Computed values

| Compound | Symmetry | Theory | E(VB) − E(VB−1) [eV] |
|---|---|---|---|
| Cs₅KH₆ (cesium potassium hydride) | C2/m, #12 | r2SCAN+rVV10 | 0.20 |
| Tl₂YBiSe₄ (thallium yttrium bismuth selenide) | P2/m, #10 | r2SCAN+rVV10 | 1.06 |
| Hf₇ZrO₁₆ (hafnium zirconium oxide) | P1̄, #2 | r2SCAN | 0.07 |
| TiIrZnGa intermetallic | F4̄3m, #216 | r2SCAN | 0.00 |
| RbCuC₂ (rubidium copper carbide) | P4₂/mmc, #131 | r2SCAN | 0.00 |
| CsPrSiTe₄ | P2₁/m, #11 | r2SCAN+rVV10 | 0.26 |
| Y2PoS2 | P-3m1 | r2SCAN+rVV10 | 0.00 |
| hexagonal WO₃ | P6/mmm, #191 | r2SCAN | 0.00 |
| CsV₂SbO₈ | P3̄, #147 | r2SCAN | 0.00 |
| microcline (KAlSi₃O₈) | - | r2SCAN | 0.08 |
| Cs₄Rb₂BiSb (cesium rubidium bismuth antimonide) | P6̄m2, #187 | r2SCAN+rVV10 | 0.03 |
| Ba2BiPaS6 | C2/m | r2SCAN+rVV10 | 0.17 |
| Zr₂Ni₂GaSb (zirconium nickel gallium antimonide) | I4̄2d, #122 | r2SCAN | 0.00 |
| Na2Au2P2S6 | C2 | r2SCAN | 0.22 |
| C₆H₈Cl₂F₃N₃ | Cmcm, #63 | r2SCAN+rVV10 | 0.95 |
| Ag3Bi3TiS8 | R-3m | r2SCAN | 0.21 |